DFT results

r2SCAN meta-GGA predicts that a freestanding 1.3-nm-thick (110)-oriented thin film of ScAl₃ (space group #221) (ordered array of 4.2 fluorine adatoms per nm² on the upper face of 9 atomic layers ending in aluminum on both sides) has a perpendicular offset Δz of F above the highest-lying atom of the film of 1.21 angstrom and a d_min(F_ads–Al) of 1.88 angstrom.